Calculated properties

formula & space group & theory & remark & formation energy [eV/atom] \\
\hline
rhombohedral Cd$_2$Al$_3$InO$_8$ (cadmium aluminum indium oxide) & R-3m, No. 166 & HSE06 & - & -2.26 \\
trigonal Ba$_2$CaSe$_3$ (barium calcium selenide) & P-3m1, No. 164 & HSE06 & doubtful: it includes the strain energy of another functional's geometry & -2.24 \\